Simulation summary

LDA (VWN) gives Cu₂Bi in P6₃/mmc a density of states within about 0.2 eV of the Fermi energy of 0.392 states/eV per atom.

HSE06 gives In₂Al₅P₅Sb₂ in R3m (-3% axial strain in the [112̄0] direction) a volume of 23.9 A^3/atom.

LDA gives TiNbCo₃Al₃ in Pmm2 (same cell size and shape as TiNbRu₃Al₃) a net spin moment of 0.11 μB/atom.

r²SCAN gives MgGa2Te4 in I422 a median energy of optical excitations of 3.242 eV.

HSE06 gives cinnabar cadmium telluride in P3₁21 (applied [112̄0]–[11̄00] shear of +3%) a calculated E_gap of 1.02 eV. In the lab, unstrained CdTe (phase not stated) shows a band gap of 1.5 eV (unstressed).

r²SCAN gives LaYNi₄Ga₂ in P6̄m2 a length of lattice vector a of 4.138 Å, a c of 9.321 Å, a density ρ of 7.231 g/cc, an average nearest-neighbour interatomic distance of 2.520 Å, a distance from lanthanum to the closest atom in its first coordination shell of 2.870 Å and a maximum first-shell La–neighbour separation r_max of 3.423 Å.

r2SCAN+rVV10 gives Co₃RuNi₄Si₄ in Cm a net spin moment of 0.34 μB/atom.

r²SCAN gives Cu₂Mo₂O₇ in P1̄ a K0 of 74 GPa.

r²SCAN predicts that Ge₂Al₂S₅ in P3̄m1 (remark: doubtful: it includes the strain energy of another functional's geometry) has a formation energy from the elements of -0.68 eV atom⁻¹.

PBEsol gives Sr₃V₂O₈ (strontium orthovanadate) in C2 (biaxial ε∥ = +0.8%, (001) plane) (remark: doubtful) a CBM effective mass of 2.03 mₑ.

SOGGA predicts that Ta₄N₅ in I4/m has a density of states within about 0.2 eV of the Fermi energy of 0.175 states/eV per atom.

PBEsol predicts that K₂ScInO₄ in P6̄m2 (biaxial ε∥ = +2%, (0001) plane) has a volume of 14.4 A^3/atom.